DFT results

* Mg12Zn3TcTe16 (space group No. 217): r²SCAN+rVV10, with HSE06's ε∞ static εr 7.9
* KInO2 (space group R-3m): r2SCAN meta-GGA bulk modulus K 101 GPa
* Ba2(SO4)2·H2O (space group No. 144): HSEsol E_form -2.15 eV atom⁻¹
* NaMgZn2GaO5 (space group No. 4): r2SCAN meta-GGA E_form -2.04 eV atom⁻¹
* Sr5Cu12HgSi6Se24 (space group No. 5): r2SCAN meta-GGA rigidity modulus 17 GPa, E 44 GPa
* Hf2TaN3 (space group P-3m1): r2SCAN meta-GGA magnetic moment per atom 0.00 μB/atom
* K4Mg25 (space group No. 217): r2SCAN meta-GGA bulk modulus K 27 GPa
* Zr2Mn2FeAl (space group No. 63), (010) face: r2SCAN meta-GGA electron work function 3.85 eV
* silicon carbide (SiC) (space group No. 58): r2SCAN meta-GGA magnetic moment per atom 0.00 μB/atom
* YPd4AgHg (space group I-4m2), (001) surface: r2SCAN meta-GGA γ_surf 1.18 J m-2
* TiCoSi (space group No. 216): r2SCAN meta-GGA E_form -0.54 eV atom⁻¹
* Sr2AlVO6 (space group No. 225), ion: O, by: vacancy, directions: 3: a search for hops corrected in HSE06 (with a learned potential, which alone relaxed some or all structures) (remark: here with no correction for the supercell's size) HSE06 hybrid-functional 3D percolation barrier for oxygen vacancy hopping 0.42 eV